DFT results

| formula | case | theory | remark | initial-state contribution to the Zn 1s binding energy shift from the average over Zn atoms in the defect-free film [eV] | initial-state contribution to the Zn 1s binding energy shift, referenced to the same atom with no defect present [eV] |
|---|---|---|---|---|---|
| amorphous InGaZnO4 of low density (5.53 g/cm³) | Zn atom (bonded to 4 O; 3.84 Å from the defect) at an O vacancy holding one H (charge +1; as H on metal; the missing O was bonded to 2 In and 1 Ga; nearest metals In at 2.1 Å, In at 2.2 Å, Ga at 2.9 Å, Zn at 3.8 Å and Zn at 4.1 Å) | r2SCAN meta-GGA | not checked against measurements; a learned potential made the glass; without the cell's charged background, about 0.2 eV higher per unit of positive charge; with the core hole its sign may differ | -0.33 | -0.01 |